## free-standing (011) slab of polar orthorhombic (Pca21) HfO₂ with 4 cation layers, bulk P ∥ c, clean slab
LDA on r2SCAN+rVV10 geometries results
remark: not checked against measurements; it may have no barrier to the lower form; only metastable
difference in vacuum energy level, positively poled face minus negatively poled face: -0.61 eV